Computed values

| Crystal | Space group | Functional | Remark | Result |
|---|---|---|---|---|
| GeNi<sub>3</sub>Zn<sub>3</sub> | R-3m | GGA-PBEsol | - | c<sub>44</sub> 42.24 GPa; Poisson's ratio (Hill) 0.358; polycrystalline longitudinal sound velocity 5.070 km/s; transverse acoustic velocity v<sub>T</sub> in polycrystalline form 2.385 km/s; θ<sub>D</sub> from elastic constants 341.3 K |
| Sc<sub>2</sub>Y | I4/mmm | PET-OMAD-S (machine-learned potential) | - | c<sub>44</sub> 30.31 GPa; Poisson's ratio (Hill) 0.277; polycrystalline longitudinal sound velocity 4.446 km/s; transverse acoustic velocity v<sub>T</sub> in polycrystalline form 2.469 km/s; θ<sub>D</sub> from elastic constants 276.9 K |
| GaTeY<sub>2</sub> | R-3m | PET-MAD-S 1.6 (machine-learned potential) | - | c<sub>44</sub> 51.77 GPa; Poisson's ratio (Hill) 0.330; polycrystalline longitudinal sound velocity 3.968 km/s; transverse acoustic velocity v<sub>T</sub> in polycrystalline form 1.998 km/s; θ<sub>D</sub> from elastic constants 219.7 K |
| CuRuSi<sub>2</sub>Sr<sub>2</sub> | P-4m2 | PET-MAD-S 1.6 (machine-learned potential) | - | c<sub>44</sub> 33.16 GPa; Poisson's ratio (Hill) 0.162; polycrystalline longitudinal sound velocity 3.398 km/s; transverse acoustic velocity v<sub>T</sub> in polycrystalline form 2.158 km/s; θ<sub>D</sub> from elastic constants 246.0 K |
| BaBe<sub>2</sub>P<sub>2</sub> | P-3m1 | PET-OMat-S (machine-learned potential) | - | c<sub>44</sub> 42.81 GPa; Poisson's ratio (Hill) 0.217; polycrystalline longitudinal sound velocity 5.720 km/s; transverse acoustic velocity v<sub>T</sub> in polycrystalline form 3.437 km/s; θ<sub>D</sub> from elastic constants 424.0 K |
| Au<sub>2</sub>BaPd<sub>3</sub> | P6/mmm | PET-OMat-S (machine-learned potential) | - | c<sub>44</sub> 42.69 GPa; Poisson's ratio (Hill) 0.315; polycrystalline longitudinal sound velocity 3.596 km/s; transverse acoustic velocity v<sub>T</sub> in polycrystalline form 1.868 km/s; θ<sub>D</sub> from elastic constants 225.3 K |
| GeKMgO<sub>4</sub>Rb | I-4 | LDA | - | c<sub>44</sub> 20.41 GPa; ω<sub>max</sub>(Γ) of the simulation cell 760.5 1/cm; K<sub>2</sub>MgGeO<sub>4</sub>–Rb<sub>2</sub>MgGeO<sub>4</sub> mixing energy (I-4 endmembers as reference) 14.59 meV/atom; Poisson's ratio (Hill) 0.356; polycrystalline longitudinal sound velocity 4.819 km/s; transverse acoustic velocity v<sub>T</sub> in polycrystalline form 2.280 km/s |
| As<sub>2</sub>Ga<sub>5</sub>P<sub>2</sub>Sb | R3m | GFN1-xTB (tight binding) | - | c<sub>44</sub> 25.05 GPa; Poisson's ratio (Hill) 0.334; Vickers hardness H<sub>V</sub> from an empirical formula 3.428 GPa; polycrystalline longitudinal sound velocity 4.416 km/s; transverse acoustic velocity v<sub>T</sub> in polycrystalline form 2.207 km/s; θ<sub>D</sub> from elastic constants 254.5 K |
| Ga2Al3P2As3 | R3m | PET-MAD-S 1.6 (machine-learned potential) | - | c<sub>44</sub> 37.96 GPa; Poisson's ratio (Hill) 0.249; Vickers hardness H<sub>V</sub> from an empirical formula 6.490 GPa; polycrystalline longitudinal sound velocity 5.775 km/s; transverse acoustic velocity v<sub>T</sub> in polycrystalline form 3.340 km/s; θ<sub>D</sub> from elastic constants 394.8 K |
| AgCl<sub>6</sub>Na<sub>2</sub>Tl | R3 | PET-OMat-S (machine-learned potential) | - | c<sub>44</sub> 6.93 GPa; Poisson's ratio (Hill) 0.371; polycrystalline longitudinal sound velocity 3.150 km/s; transverse acoustic velocity v<sub>T</sub> in polycrystalline form 1.428 km/s; θ<sub>D</sub> from elastic constants 161.2 K |
| BiTeF | P63mc | PET-MAD-S 1.6 (machine-learned potential) | - | c<sub>44</sub> 2.90 GPa; Poisson's ratio (Hill) 0.331 |
| Li4BaAs2 | R-3m | PET-OMAD-S (machine-learned potential) | - | c<sub>44</sub> 23.31 GPa; Poisson's ratio (Hill) 0.182; polycrystalline longitudinal sound velocity 4.444 km/s; transverse acoustic velocity v<sub>T</sub> in polycrystalline form 2.771 km/s; θ<sub>D</sub> from elastic constants 334.0 K |
| ordered Ga<sub>0.8</sub>Al<sub>0.2</sub>N | I-4 | PET-OMAD-S (machine-learned potential) | - | c<sub>44</sub> 143.8 GPa; Poisson's ratio (Hill) 0.264; Vickers hardness H<sub>V</sub> from an empirical formula 15.48 GPa; polycrystalline longitudinal sound velocity 7.570 km/s; transverse acoustic velocity v<sub>T</sub> in polycrystalline form 4.289 km/s; θ<sub>D</sub> from elastic constants 634.6 K |
| Ge5Si7 | P3m1 | PET-OMAD-S (machine-learned potential) | - | c<sub>44</sub> 40.99 GPa; Poisson's ratio (Hill) 0.254; Vickers hardness H<sub>V</sub> from an empirical formula 6.986 GPa; polycrystalline longitudinal sound velocity 6.168 km/s; transverse acoustic velocity v<sub>T</sub> in polycrystalline form 3.543 km/s; θ<sub>D</sub> from elastic constants 424.6 K |
| AlAs<sub>4</sub>Ga<sub>2</sub>Tl | I-42m | GFN1-xTB (tight binding) | - | c<sub>44</sub> 28.91 GPa; Poisson's ratio (Hill) 0.299; polycrystalline longitudinal sound velocity 3.847 km/s; transverse acoustic velocity v<sub>T</sub> in polycrystalline form 2.059 km/s; θ<sub>D</sub> from elastic constants 231.8 K |
| AlMoPtW | F-43m | GGA-PBEsol | - | c<sub>44</sub> 97.58 GPa; Poisson's ratio (Hill) 0.382; polycrystalline longitudinal sound velocity 4.879 km/s; transverse acoustic velocity v<sub>T</sub> in polycrystalline form 2.134 km/s; θ<sub>D</sub> from elastic constants 290.8 K |
| CaZnPtGe2 | I-4m2 | GGA-PBEsol | doubtful: the cell is unstable against strain in DFT | c<sub>44</sub> 6.48 GPa; Poisson's ratio (Hill) 0.412 |
| HfIrNbTa | F-43m | GGA-PBEsol | - | c<sub>44</sub> 78.87 GPa; Poisson's ratio (Hill) 0.323; polycrystalline longitudinal sound velocity 4.610 km/s; transverse acoustic velocity v<sub>T</sub> in polycrystalline form 2.356 km/s; θ<sub>D</sub> from elastic constants 306.1 K |
| CaGeRh<sub>3</sub>Sn | P-6m2 | r²SCAN | - | c<sub>44</sub> 73.90 GPa; Poisson's ratio (Hill) 0.296; polycrystalline longitudinal sound velocity 5.218 km/s; transverse acoustic velocity v<sub>T</sub> in polycrystalline form 2.811 km/s; θ<sub>D</sub> from elastic constants 353.5 K |
| Sc2As | P4/nmm | MACE-MPA-0 (machine-learned potential) | - | c<sub>44</sub> 46.01 GPa; Poisson's ratio (Hill) 0.249; polycrystalline longitudinal sound velocity 5.769 km/s; transverse acoustic velocity v<sub>T</sub> in polycrystalline form 3.334 km/s; θ<sub>D</sub> from elastic constants 406.8 K |
| Sc3MoRu2 | P4/mmm | PET-OMAD-S (machine-learned potential) | - | c<sub>44</sub> 45.70 GPa; Poisson's ratio (Hill) 0.354; polycrystalline longitudinal sound velocity 5.068 km/s; transverse acoustic velocity v<sub>T</sub> in polycrystalline form 2.410 km/s; θ<sub>D</sub> from elastic constants 316.9 K |
| HgS<sub>3</sub>Zn<sub>2</sub> | R3m | MACE-MPA-0 (machine-learned potential) | - | c<sub>44</sub> 21.75 GPa; Poisson's ratio (Hill) 0.325; polycrystalline longitudinal sound velocity 4.209 km/s; transverse acoustic velocity v<sub>T</sub> in polycrystalline form 2.145 km/s; θ<sub>D</sub> from elastic constants 253.9 K |
| CdIn<sub>4</sub>Sb<sub>4</sub>Se | R3m | SevenNet-l3i5 (machine-learned potential) | - | c<sub>44</sub> 11.19 GPa; Poisson's ratio (Hill) 0.356; polycrystalline longitudinal sound velocity 3.215 km/s; transverse acoustic velocity v<sub>T</sub> in polycrystalline form 1.520 km/s; θ<sub>D</sub> from elastic constants 154.9 K |
| La<sub>2</sub>Rh | R-3m | PET-OMat-S (machine-learned potential) | - | c<sub>44</sub> 15.01 GPa; Poisson's ratio (Hill) 0.279; polycrystalline longitudinal sound velocity 2.298 km/s; transverse acoustic velocity v<sub>T</sub> in polycrystalline form 1.272 km/s; θ<sub>D</sub> from elastic constants 132.0 K |